We ran rev-vdW-DF2 on the band of the bend of CH bonded to two C and Ir (mixed with the rock of CH2 bonded to two C; the 7th highest in wavenumber of 8 such; one mode per cell) at the reacting site after the step O-H* + Ir(EtCp)(cod) → O-Ir(cod)* + EtCpH (cod = 1,5-cyclooctadiene) on low-cristobalite SiO2(101) (single-silanol coverage: 4.9 nm⁻²) (1.6 nm² cell) (remark: not checked against measurements; the product may have lower forms) and found that its infrared intensity per cell for polarization perpendicular to the surface is 2.2 km/mol.
We ran DFT-PBEsol on the band of the bend of SiH bonded to three Si (2 modes per cell) at the reacting site after the step SiH2Cl2(g) → SiHCl2* + H* (at the two atoms of one dimer (bare Si and bare Si)) on clean Si(001)-2×1 (2.4 nm² cell) (remark: not checked against measurements; the product may have lower forms) and found that its infrared intensity per cell for polarization perpendicular to the surface is 0.7 km/mol.
When the band of the bend of NH bonded to Hf and two Si (the higher in wavenumber of 2 such; one mode per cell) at the reacting site after the step N-H* + Hf(NMe2)4 → N-Hf(NMe2)3* + HNMe2 on amorphous Si3N4 surface terminated with 4.3 NH2 and 4.3 NH groups per nm² (1.2 nm² cell) is calculated with DFT-PBEsol (remark: not checked against measurements; one small patch, and a learned potential made the glass; the product may have lower forms; rough, from few k-points), the IR band intensity per simulation cell (sum over both field directions parallel to the surface) is 250 km/mol.